[r2SCAN] Al1 Ga1 Na2 Sn4 (P2_1): magnetic moment per atom = 0.0 Bohr magnetons per atom
[r2SCAN] Nb2 Sn1 Zr1 (P4_2/mmc): magnetic moment per atom = 0.0 Bohr magnetons per atom
[HSE06] Bi1 Cs1 Sb2 Sn3 (Pnma): magnetic moment per atom = 0.0 Bohr magnetons per atom
[r2SCAN] Cu2 Ge1 Te4 Zn1 (I-4): magnetic moment per atom = 0.0 Bohr magnetons per atom
[r2SCAN+U] CaTiO3 (R-3): magnetic moment per atom = 0.0 Bohr magnetons per atom
[r2SCAN] Ag1 Bi2 Na1 Pd1 Ti1 (I2_12_12_1): magnetic moment per atom = 0.0 Bohr magnetons per atom
[r2SCAN] Al1 S1 (Pnma): magnetic moment per atom = 0.0 Bohr magnetons per atom
[vdW-DF3-opt2] Li4Bi3 (Immm): magnetic moment per atom = 0.0 Bohr magnetons per atom
[r2SCAN+rVV10] Al2 B6 Zn1 (P6/mmm): magnetic moment per atom = 0.0 Bohr magnetons per atom
[PBEsol] C2 Mo1 Ti1 (I4_1/amd): magnetic moment per atom = 0.0 Bohr magnetons per atom
[r2SCAN] F1 K2 Na5 (P-3m1): magnetic moment per atom = 0.0 Bohr magnetons per atom
[r2SCAN] N26 Sc20 Zr7 (Fm-3m): magnetic moment per atom = 0.0 Bohr magnetons per atom
[r2SCAN] Gd1 K1 Na1 S4 Sc1 (P2_1/m) (remark: the magnetic order is undecided): magnetic moment per atom = 0.9 Bohr magnetons per atom
[r2SCAN+U] Cr2 O3 (Pbca): magnetic moment per atom = 0.0 Bohr magnetons per atom
[r2SCAN] Ag1 Cu3 P8 (P2_1): magnetic moment per atom = 0.0 Bohr magnetons per atom
[r2SCAN+rVV10] cubic spinel AgIn5S8 (F-43m): magnetic moment per atom = 0.0 Bohr magnetons per atom
[r2SCAN] B6 Nb2 V1 (R-3m): magnetic moment per atom = 0.0 Bohr magnetons per atom
[r2SCAN] NiO2 (P42/mnm): magnetic moment per atom = 0.1 Bohr magnetons per atom
[r2SCAN] Cs4 O4 Ti1 (P-1): magnetic moment per atom = 0.0 Bohr magnetons per atom
[r2SCAN] Be2 Nb2 O7 (P-1): magnetic moment per atom = 0.0 Bohr magnetons per atom
[r2SCAN] SrCu2Be (R-3m): magnetic moment per atom = 0.0 Bohr magnetons per atom
[r2SCAN+rVV10] MgAl2Te4 (P-42m): magnetic moment per atom = 0.0 Bohr magnetons per atom
[r2SCAN] N7 Y8 (Fm-3m): magnetic moment per atom = 0.0 Bohr magnetons per atom
[r2SCAN+U] Ni11 O13 Zn2 (Immm): magnetic moment per atom = 0.0 Bohr magnetons per atom